{"formula": "VN (vanadium(III) nitride)", "sg": "P63/mmc, #194", "xc": "DFT-PBE", "density [g/cm³]": 6.299, "mean distance to the nearest neighbour [Å]": 2.054, "lattice constant a [Å]": 2.770, "lattice constant c [Å]": 5.153, "shortest distance from V to another atom [Å]": 2.054, "measured": "VN (B1 rock-salt, Fm-3m): density 6.04 g/cm³ (directly measured, not X-ray)"}
{"formula": "Y2Fe15Al2", "sg": "R-3m, #166", "xc": "DFT-PBE", "volume [Å³/atom]": 13}
{"formula": "ZrBeSi", "sg": "P63/mmc, #194", "case": "+1.5% equibiaxial strain in (10-10)", "xc": "CHGNet 0.3.0 (machine-learned potential)", "energy relative to the unstrained cell [meV/atom]": 3.262, "mean in-plane stress, positive in tension [GPa]": 2.387}
{"formula": "HfZrO4", "sg": "P-4m2", "xc": "DFT-PBE", "remark": "doubtful", "static permittivity": 138, "measured": "Hf0.5Zr0.5O2 (alloy, mixed orthorhombic/tetragonal): static permittivity 36 (298 K, 10 nm ALD film, oxygen-rich (10 s ozone dose), 1 kHz, zero bias, small-signal capacitance)"}
{"formula": "NiSBr", "sg": "Pmmn", "xc": "vdW-DF", "lowest optical phonon at the zone centre (negative if imaginary) [cm⁻¹]": 62.27}
{"formula": "GaB4N5", "sg": "R3m, #160", "xc": "DFT (r2SCAN)", "volume [Å³/atom]": 7}
{"formula": "SiO2", "sg": "P6222", "xc": "AM05", "energy of formation [eV/atom]": -2.7, "measured": "SiO2 (low quartz (α-quartz), P3121): formation enthalpy -910.9 kJ/mol, or -3.147 eV/atom (298 K)"}
{"formula": "Pb3S2Se", "sg": "P-3m1, #164", "xc": "MACE-MPA-0 (machine-learned potential)", "energy of formation [eV/atom]": -0.6}